1. freestanding (-111)-oriented monoclinic HfO<sub>2</sub> (P21/c) thin film with a thickness of 6 cation layers, with 2 H2O taken up on each face, doped with 1 La for Hf and 1 interstitial H per 44 Å² cell, dopants in the second cation layer: one-shot HSE06 on r2SCAN+rVV10 orbitals and geometries (remark: the same calculation in r2SCAN+rVV10 missed its lab check) E<sub>seg</sub> vs. slab center (negative favors segregation) -0.113 eV per La
2. reaction Mo(PhEt)2* + O* → Mo(cyclo[C(CHCH3)CHCHCHCHCH])(PhEt)* + OH* on Mo(110), PhEt: ethylbenzene: harmonic transition-state theory on RPBE//rev-vdW-DF2 (remark: an adsorbate's ring lies on the surface, and has nearly left its metal) base-10 logarithm of the per-site reverse rate constant in s⁻¹ at 300 °C and unit coverages -8.3